Q: What does DFT-HSE06 give for Al₆Mn (space group Cmcm) (uniaxial strain ε = -2.25% along [001])?
A: The mean density of states in a window of roughly ±0.4 eV centred on E_F is 0.217 states/eV per atom, the E(ε) − E(0) is 3.857 meV per atom and the uniaxial stress (tension positive) is -3.819 GPa.

Q: What does M06-SX give for GeSi3C3Sn (space group P3m1) (-1% uniaxial strain along [0001])?
A: The mean density of states in a window of roughly ±0.4 eV centred on E_F is 0.073 states/eV per atom.

Task: estimate the DFT-r2SCAN result for Sn₃Sb₂Se₆ (space group P3̄1m) (applied [112̄0]–[0001] shear of +2.25%).
Answer: mean density of states in a window of roughly ±0.4 eV centred on E_F 0.138 states/eV per atom, E(ε) − E(0) 1.162 meV per atom and shear stress σ_s 0.582 GPa

Q: What does PBEsol+D3(BJ) give for Bi₄InAlSe₈ (space group P2/m) (uniaxial strain ε = -2% along [100])?
A: The mean density of states in a window of roughly ±0.4 eV centred on E_F is 0.380 states/eV per atom.

Task: estimate the DFT-PBEsol result for Al₂In₄N₃P₃ (space group P3m1).
Answer: mean density of states in a window of roughly ±0.4 eV centred on E_F 0.084 states/eV per atom

Task: estimate the DFT-PBEsol result for Ge5Te7 (space group C2/m) (remark: doubtful).
Answer: mean density of states in a window of roughly ±0.4 eV centred on E_F 0.511 states/eV per atom

Q: What does DFT-r2SCAN give for AlIn3Ga4N6Sb2 (space group Pm)?
A: The mean density of states in a window of roughly ±0.4 eV centred on E_F is 0.169 states/eV per atom.

Task: estimate the DFT-PBEsol result for CuPd₂Ta (space group Fmmm) (remark: doubtful: it relaxed to a cell whose proportions differ from the given one's by over 8%).
Answer: mean density of states in a window of roughly ±0.4 eV centred on E_F 0.525 states/eV per atom